CaMgCo2F8 (Cmmm) by r2SCAN+U -> mean Bader basin volume (Ca) 11.4 Å³, mean Bader basin volume (Mg) 4.6 Å³, mean Bader basin volume (Co) 9.5 Å³, mean Bader basin volume (F) 14.2 Å³
F8La2Sn (C2/m) by r2SCAN -> mean Bader basin volume (La) 17.1 Å³, mean Bader basin volume (Sn) 18.5 Å³, mean Bader basin volume (F) 13.1 Å³
SSeTa (P-3m1) by r2SCAN+rVV10 -> mean Bader basin volume (Ta) 13.3 Å³, mean Bader basin volume (Se) 26.1 Å³, mean Bader basin volume (S) 23.3 Å³
Ba2Sr7 (P-31m) by r2SCAN -> mean Bader basin volume (Ba) 56.7 Å³, mean Bader basin volume (Sr) 59.9 Å³
Ba3Bi7Pd2 (Cmmm) by r2SCAN+rVV10 -> mean Bader basin volume (Ba) 28.4 Å³, mean Bader basin volume (Pd) 23.6 Å³, mean Bader basin volume (Bi) 35.2 Å³
AlMo2Si3 (P4mm) by r2SCAN -> mean Bader basin volume (Mo) 16.7 Å³, mean Bader basin volume (Al) 6.6 Å³, mean Bader basin volume (Si) 14.2 Å³
BaGe2Mg3 (C2/m) by r2SCAN -> mean Bader basin volume (Ba) 28.6 Å³, mean Bader basin volume (Mg) 8.7 Å³, mean Bader basin volume (Ge) 46.4 Å³
GeSe2Sn (Pmn2_1) by r2SCAN+rVV10 -> mean Bader basin volume (Sn) 23.5 Å³, mean Bader basin volume (Ge) 20.4 Å³, mean Bader basin volume (Se) 28.7 Å³